hexagonal wurtzite GaN(0001) slab between the C-terminated (111) surfaces of two TaC electrodes shorted together, monodomain film 8 cation layers thick, rock-salt-type TaC strained into registry with it / RPBE on r2SCAN+rVV10 geometries (remark: the same calculation in HSE06 missed its lab check; an interface reacted; in GaN, electron barriers came out too high and hole barriers too low) / electron barrier (interface that the polarization points away from) 0.52 eV / electron barrier (interface that the polarization points toward) 1.34 eV / hole barrier (interface that the polarization points away from) 1.49 eV / hole barrier (interface that the polarization points toward) 0.67 eV
hexagonal wurtzite Ga0.67Sc0.33N(0001) slab between the N-terminated (111) surfaces of two NbN electrodes shorted together, t_FE = 8 cation layers, ordered alloy (minority-cation zigzag chains), B1-NbN strained to match the FE, single domain, abrupt electrode/FE interfaces / PBEsol with a finer k-mesh on r2SCAN+rVV10 geometries (remark: the same calculation in HSE06 missed its lab check; the electrode is strained by up to 6.2%; an electrode reconstructed) / electron barrier (interface that the polarization points away from) 1.73 eV / electron barrier (interface that the polarization points toward) 1.21 eV / hole barrier (interface that the polarization points away from) 1.29 eV / hole barrier (interface that the polarization points toward) 1.81 eV
SrRuO3/t-BaTiO3 (P4mm)/SrRuO3 (001) junction with RuO2-terminated electrodes at zero bias (short circuit), 17 cation planes thick, ending in BaO, cubic perovskite SrRuO3 strained to fit the film, abrupt single-domain model, with Sr in place of all the outermost cations at its top interface, polarized toward the top interface / TASK on r2SCAN+rVV10 geometries (remark: the same calculation in HSE06 missed its lab check; sensitive to spin) / electron barrier (interface that the polarization points away from) 1.29 eV / electron barrier (interface that the polarization points toward) 0.47 eV / hole barrier (interface that the polarization points away from) 1.31 eV / hole barrier (interface that the polarization points toward) 2.14 eV
a shorted capacitor of polar (Pca21) Hf0.5Zr0.5O2 (001) between W(110) electrodes, 8 cation planes thick, ordered alloy, bcc W strained to fit the film, abrupt single-domain model, polarization counted from cubic fluorite, with 1/2 O removed for each outermost cation at its top interface, polarized toward the top interface / r2SCAN+rVV10 (remark: the same calculation in HSE06 missed its lab check) / electron barrier (interface that the polarization points away from) 1.53 eV / electron barrier (interface that the polarization points toward) 1.06 eV / hole barrier (interface that the polarization points away from) 3.09 eV / hole barrier (interface that the polarization points toward) 3.55 eV
shorted capacitor of wurtzite Al0.67Sc0.33N (0001) on Pt(111) and under Al(111), 8 cation planes thick, ordered alloy with zigzag chains of the rarer cation, fcc Pt and fcc Al strained to fit the film, abrupt single-domain model, polarized away from the top interface / r2SCAN+rVV10 (remark: the same calculation in HSE06 missed its lab check; an electrode reconstructed) / electron barrier (interface that the polarization points away from) 1.07 eV / electron barrier (interface that the polarization points toward) 2.26 eV / hole barrier (interface that the polarization points away from) 2.39 eV / hole barrier (interface that the polarization points toward) 1.20 eV
a shorted capacitor of polar (Pca21) Hf0.5Zr0.5O2 (001) between CoAl(110) electrodes, 8 cation planes thick, ordered alloy, CsCl-type CoAl strained to fit the film, abrupt single-domain model, polarization counted from cubic fluorite / RPBE on r2SCAN+rVV10 geometries (remark: the same calculation in HSE06 missed its lab check; the electrode is strained by up to 6.9%; sensitive to spin) / electron barrier (interface that the polarization points away from) 1.23 eV / electron barrier (interface that the polarization points toward) 2.01 eV / hole barrier (interface that the polarization points away from) 2.95 eV / hole barrier (interface that the polarization points toward) 2.16 eV
Cu(001)/P4mm-PbZr0.5Ti0.5O3(001)/Cu(001) junction in short circuit, 17 cation planes thick, ending in PbO, ordered alloy, fcc Cu strained to fit the film, single domain / PBEsol with a finer k-mesh on r2SCAN+rVV10 geometries (remark: the same calculation in HSE06 missed its lab check; an interface reacted) / electron barrier (interface that the polarization points away from) 0.89 eV / electron barrier (interface that the polarization points toward) 0.77 eV / hole barrier (interface that the polarization points away from) 1.49 eV / hole barrier (interface that the polarization points toward) 1.62 eV
zero-bias (short-circuit) capacitor with Mo(110) contacts on both sides of a P21/c HfO2(001) layer, 8 cation planes thick, clamped to the polar phase's lattice, twofold axis a along the polar phase's long axis, bcc Mo strained to fit the film, abrupt single-domain model / RPBE on r2SCAN+rVV10 geometries (remark: the same calculation in HSE06 missed its lab check) / electron barrier (mean of both interfaces) 1.20 eV / hole barrier (mean of both interfaces) 3.01 eV
hexagonal wurtzite Al0.67Sc0.33N(0001) slab between the Ti-terminated (111) surfaces of two TiN electrodes shorted together, 8 cation planes thick, ordered alloy with zigzag chains of the rarer cation, rock-salt TiN strained to fit the film, abrupt single-domain model, with 2/3 N added for each outermost cation at its top interface, polarized away from the top interface / RPBE on r2SCAN+rVV10 geometries (remark: the same calculation in HSE06 missed its lab check; the electrode is strained by up to 5.6%; an electrode reconstructed) / electron barrier (interface that the polarization points away from) 1.71 eV / electron barrier (interface that the polarization points toward) 1.52 eV / hole barrier (interface that the polarization points away from) 1.30 eV / hole barrier (interface that the polarization points toward) 1.49 eV
wurtzite-phase AlN(0001) film with top and bottom VN(001) electrodes shorted together, single-domain slab with 8 cation planes, VN in the NaCl structure strained to fit it, atomically abrupt interfaces / spin-polarized r2SCAN+rVV10 on geometries relaxed without spin (remark: the same calculation in HSE06 missed its lab check; the electrode is strained by up to 7.3%; an electrode reconstructed; sensitive to spin) / electron barrier (interface that the polarization points away from) 2.17 eV / electron barrier (interface that the polarization points toward) 2.12 eV / hole barrier (interface that the polarization points away from) 2.77 eV / hole barrier (interface that the polarization points toward) 2.81 eV
Pt(001)/P4mm-PbTiO3(001)/Pt(001) junction in short circuit, 17 cation layers, PbO-terminated, -1% biaxial strain, fcc Pt strained to match the film, abrupt interfaces, single domain / RPBE on r2SCAN+rVV10 geometries (remark: the same calculation in HSE06 missed its lab check) / electron barrier (interface that the polarization points away from) 1.22 eV / electron barrier (interface that the polarization points toward) 0.80 eV / hole barrier (interface that the polarization points away from) 0.57 eV / hole barrier (interface that the polarization points toward) 0.99 eV
(001)-oriented ferroelectric BaTiO3 film (P4mm) sandwiched between short-circuited iridium-terminated IrAl(001) electrodes, 17 cation layers, TiO2-terminated, CsCl-type IrAl strained to match the film, abrupt interfaces, single domain / HSE06 band edges on the r2SCAN+rVV10 line-up (remark: this method missed its lab check; the electrode is strained by up to 6.2%; carriers spilled into the film in r2SCAN+rVV10, so barriers and fields reflect a pinned band edge, not the interface) / electron barrier (interface that the polarization points away from) 0.66 eV / electron barrier (interface that the polarization points toward) 0.13 eV / hole barrier (interface that the polarization points away from) 2.66 eV / hole barrier (interface that the polarization points toward) 3.19 eV
Ir(001)/P4mm-BaTiO3(001)/Ir(001) junction in short circuit, 17 cation planes thick, ending in TiO2, fcc Ir strained to fit the film, abrupt single-domain model / TASK on r2SCAN+rVV10 geometries (remark: the same calculation in HSE06 missed its lab check; carriers spilled into the film in r2SCAN+rVV10, so barriers and fields reflect a pinned band edge, not the interface) / electron barrier (interface that the polarization points away from) 0.47 eV / electron barrier (interface that the polarization points toward) -0.35 eV / hole barrier (interface that the polarization points away from) 2.13 eV / hole barrier (interface that the polarization points toward) 2.95 eV
(001)-oriented ferroelectric KNbO3 film (P4mm) sandwiched between short-circuited rhodium-terminated RhAl(001) electrodes, 17 cation layers, NbO2-terminated, CsCl-type RhAl strained to match the film, abrupt interfaces, single domain / PBEsol on r2SCAN+rVV10 geometries (remark: the same calculation in HSE06 missed its lab check; the electrode is strained by up to 5.6%; sensitive to the k-mesh; carriers spilled into the film in r2SCAN+rVV10, so barriers and fields reflect a pinned band edge, not the interface) / electron barrier (interface that the polarization points away from) -0.13 eV / electron barrier (interface that the polarization points toward) -0.47 eV / hole barrier (interface that the polarization points away from) 1.68 eV / hole barrier (interface that the polarization points toward) 2.02 eV
hexagonal wurtzite Ga0.67Sc0.33N(0001) slab between the Ta-terminated (111) surfaces of two TaN electrodes shorted together, 8 cation monolayers, zigzag-chain minority-cation order, rs-TaN epitaxially strained to the film, single-domain state / PBEsol on r2SCAN+rVV10 geometries (remark: the same calculation in HSE06 missed its lab check; the electrode is strained by up to 6.5%; an interface reacted) / electron barrier (interface that the polarization points away from) 1.52 eV / electron barrier (interface that the polarization points toward) 0.85 eV / hole barrier (interface that the polarization points away from) 1.47 eV / hole barrier (interface that the polarization points toward) 2.14 eV
a shorted capacitor of polar (Pca21) Hf0.5Zr0.5O2 (111) between Ru(0001) electrodes, 6 cation planes thick, ordered alloy, hcp Ru strained to fit the film, abrupt single-domain model, polarization counted from cubic fluorite, with 1/4 O added for each outermost cation at its top interface, polarized away from the top interface / PBEsol with a finer k-mesh on r2SCAN+rVV10 geometries (remark: the same calculation in HSE06 missed its lab check) / electron barrier (interface that the polarization points away from) 1.65 eV / electron barrier (interface that the polarization points toward) 1.75 eV / hole barrier (interface that the polarization points away from) 2.36 eV / hole barrier (interface that the polarization points toward) 2.25 eV